Computed values

| formula | case | theory | remark | result |
|---|---|---|---|---|
| pristine (-111) facet of m-ZrO2 | surface O atom (bonded to 3 Zr, and to Sn of the adsorbate; 0.4 Å below the adsorbate-free surface's top heavy atom) beside intact adsorbed Sn(NMe2)4, adsorbed at an areal density of 0.75/nm² | HSE06 ΔSCF on r2SCAN+rVV10 geometries | its lab check passed, but had no case like this | O 1s binding energy (referenced to the vacuum level of the adsorbate-free surface, calibrated to one measured line) 534.94 eV; XPS chemical shift of O 1s from the substrate component -0.24 eV |
| (111) facet of In2O3 in the bixbyite structure, hydroxylated to 3.4 bridging OH per nm² | O atom (in C2H6InO3; bonded to C and O) of the adsorbed product of the step O-InMe2* + O3 → O-InMe(CH2-OOOH)* (earlier: InMe3 binds at O-H and loses Me as CH4), adsorbed at an areal density of 0.56/nm² | r2SCAN ΔSCF on r2SCAN+rVV10 geometries | its lab check passed, but had no case like this; the product may have lower forms; less sure, as electrons probably drifted into a level that the hole pulls down | O 1s binding energy (referenced to the vacuum level of the adsorbate-free surface, calibrated to one measured line) 537.82 eV; XPS chemical shift of O 1s from the substrate component 3.95 eV; final-state contribution to the O 1s core-level shift relative to the substrate peak 0.74 eV |
| hydroxylated bixbyite Y2O3(111), with 3.1 bridging OH per nm² | surface O atom (bonded to H and 3 Y; 0.6 Å below the adsorbate-free surface's top heavy atom) beside reacted HCOOH (split into CHO2 (on Y) and H (on O)), coverage 0.52 per nm² | PBEsol ΔSCF on r2SCAN+rVV10 geometries | its lab check passed, but had no case like this; other products may be lower | O 1s binding energy (referenced to the vacuum level of the adsorbate-free surface, calibrated to one measured line) 535.77 eV; XPS chemical shift of O 1s from the substrate component 2.62 eV |
| monoclinic HfO2(010) between Pt(111) electrodes | O atom (bonded to 4 Hf at 2.08 to 2.30 Å; 3.8 Å from the defect's centre; 4.1 Å into the monoclinic HfO2(010) from the electrode's outer plane) at interstitial N (1.2 Å outside the electrode's outer plane) in a stack | LAK ΔSCF on r2SCAN geometries | atoms' shifts narrowly missed their lab check; one small model of the interface; the oxide's binding energies are probably too high | O 1s core-electron binding energy (CEBE) from the Fermi level, with one-line calibration to experiment 530.35 eV |
| dimerized Ge(100) (2×1) fully covered by OH/H pairs, one per dimer, with the OH groups in line along one side of the row | surface O atom (bonded to Ge, and to Ti of the adsorbate; level with the adsorbate-free surface's top heavy atom) beside the adsorbed product of the step O-H* + Ti(NMe2)4 → O-Ti(NMe2)3* + HNMe2, adsorbed at an areal density of 0.78/nm² | PBEsol ΔSCF on r2SCAN+rVV10 geometries | its lab check passed, but had no case like this; the product may have lower forms | O 1s binding energy (referenced to the vacuum level of the adsorbate-free surface, calibrated to one measured line) 534.83 eV |
| hydroxylated anatase TiO2(001), with 4.7 terminal OH per nm² | surface O atom (bonded to H and 2 Ti; 1.2 Å below the adsorbate-free surface's top heavy atom) beside reacted NF3 (split into NO (with O from the slab, with no bond to the surface) and 3 × F (on Ti)), coverage 0.78 per nm² | r2SCAN ΔSCF on r2SCAN+rVV10 geometries | its lab check passed, but had no case like this; the real surface's full reconstruction is left out; other products may be lower | O 1s binding energy (referenced to the vacuum level of the adsorbate-free surface, calibrated to one measured line) 537.17 eV; XPS chemical shift of O 1s from the substrate component 1.52 eV; O 1s CLS in the initial-state approximation, relative to the substrate peak 0.35 eV; final-state contribution to the O 1s core-level shift relative to the substrate peak 1.17 eV |
| bare, unpassivated (100) MgO | surface O atom (bonded to 5 Mg, and to Ti of the adsorbate; 0.2 Å above the adsorbate-free surface's top heavy atom) beside the adsorbed product of the step TiCl4 → TiCl3* + Cl*, adsorbed at an areal density of 0.71/nm² | PBEsol ΔSCF on r2SCAN+rVV10 geometries | its lab check passed, but had no case like this; the product may have lower forms | O 1s binding energy (referenced to the vacuum level of the adsorbate-free surface, calibrated to one measured line) 534.69 eV; XPS chemical shift of O 1s from the substrate component 0.65 eV |
| dimerized Si(100) (2×1) fully covered by OH/H pairs, one per dimer, with the OH groups in line along one side of the row | O atom (in a molecule with no bond to the surface; bonded to H and C; donating an H bond to O) of intact adsorbed CF3COOH, adsorbed at an areal density of 0.85/nm² | PBEsol ΔSCF on r2SCAN+rVV10 geometries | the surface is metastable, as it has a lower form; at best metastable, as a reacted form is lower; less sure, as electrons probably drifted into a level that the hole pulls down | O 1s binding energy (referenced to the vacuum level of the adsorbate-free surface, calibrated to one measured line) 538.54 eV |